{"compound": "La-Y-Co-In compound La₃YCo₂In₂", "space_group": "Cm, monoclinic", "method": "r2SCAN meta-GGA", "mean La–neighbor distance (2 nearest neighbors) [Å]": 2.602, "mean Y–neighbor distance (2 nearest neighbors) [Å]": 2.836}